Formula, Symmetry, System, Functional, Remark, Result
ordered Ta0.5Nb0.5C, P-6m2, -, PBEsol, -, volume 12.9 Å³/atom
VW3S8, Pmm2, "neutral Va_S (site 4 of 4), calculated in a cell of 24 atoms", r2SCAN, doubtful, density of states within about 0.4 eV of the Fermi level 0.254 states/eV per atom